DFT-PBEsol gives a two-dimensional crystal of Cl6 Mn1 Ti1 (+2.4% biaxial strain in its plane) an ionization potential (IP) of 6.28 eV. DFT-HSE06 predicts that a two-dimensional crystal of Al1 Ge2 S5 Sb1 (-1.6% biaxial strain in its plane) (remark: doubtful) has an ionization potential (IP) of 4.60 eV. DFT-PBE gives a two-dimensional crystal of germanium(II) selenide (GeSe) (-0.8% uniaxial strain in its plane, at right angles to a shortest lattice vector) (remark: doubtful) an ionization potential (IP) of 6.06 eV. DFT-PBEsol gives a two-dimensional crystal of germanium(II) telluride (GeTe) an ionization potential (IP) of 4.66 eV. DFT-PBEsol predicts that a two-dimensional crystal of hafnium(IV) selenide (HfSe2) has an ionization potential (IP) of 5.47 eV. DFT-PBE gives a two-dimensional crystal of ordered GaSe0.5S0.5 (remark: doubtful) an ionization potential (IP) of 6.13 eV. HSE06@PBE gives a two-dimensional crystal of tungsten(IV) selenide (WSe2) (on the lattice of WS2) an ionization potential (IP) of 5.14 eV. HSE06@PBE predicts that a two-dimensional crystal of molybdenum(IV) telluride (MoTe2) has an ionization potential (IP) of 4.94 eV. DFT-PBEsol gives a two-dimensional crystal of diarsenic triselenide (As2Se3) (+1.2% uniaxial strain in its plane, at right angles to a shortest lattice vector) an ionization potential (IP) of 5.24 eV. DFT-PBE gives a two-dimensional crystal of S1 Se1 W1 (+1.2% biaxial strain in its plane) (remark: doubtful) an ionization potential (IP) of 5.58 eV. HSE06@PBE predicts that a two-dimensional crystal of Mo3 S5 Te1 (+0.5% biaxial strain in its plane) (remark: doubtful) has an ionization potential (IP) of 5.37 eV. DFT-PBE predicts that a two-dimensional crystal of Bi1 Sb1 Se2 Te1 has an ionization potential (IP) of 5.66 eV. SCAN gives a sheet of NiO2 (+3% biaxial strain in its plane) an ionization potential (IP) of 8.90 eV. DFT-PBE predicts that a two-dimensional crystal of ordered Al0.5In0.25Ga0.25Te0.25Se0.75 (-1% biaxial strain in its plane) (remark: doubtful) has an ionization potential (IP) of 5.70 eV. DFT-PBE gives a two-dimensional crystal of Bi2 Sn1 Te4 (on the lattice of GeBi2Te4) an ionization potential (IP) of 4.97 eV. DFT-r2SCAN gives a sheet of W3S4Se2 (remark: doubtful) an ionization potential (IP) of 5.46 eV. r2SCAN+rVV10 predicts that a two-dimensional crystal of Ge1 S4 Sb2 (+2.4% uniaxial strain in its plane, at right angles to a shortest lattice vector, other dimensions held) (remark: doubtful) has an ionization potential (IP) of 5.21 eV. DFT-r2SCAN predicts that a two-dimensional crystal of Bi1 Cl2 P1 Sn2 (remark: doubtful) has an ionization potential (IP) of 4.75 eV. DFT (LDA) gives a two-dimensional crystal of I6 Pb1 Sn1 (+1.2% biaxial strain in its plane) an ionization potential (IP) of 6.40 eV. r2SCAN+D4+SOC predicts that a two-dimensional crystal of indium(II) telluride (InTe) has an ionization potential (IP) of 5.52 eV. DFT-r2SCAN predicts that a two-dimensional crystal of tungsten(IV) sulfide (WS2) (+2% biaxial strain in its plane) has an ionization potential (IP) of 5.77 eV. SCAN gives a two-dimensional crystal of diantimony triselenide (Sb2Se3) an ionization potential (IP) of 5.40 eV. DFT-PBEsol predicts that a two-dimensional crystal of Ge1 Sb2 Se2 Te2 (-1.5% biaxial strain in its plane) (remark: doubtful) has an ionization potential (IP) of 5.56 eV. DFT-r2SCAN predicts that a two-dimensional crystal of zirconium disulphide (ZrS2) (+2% biaxial strain in its plane) has an ionization potential (IP) of 6.93 eV.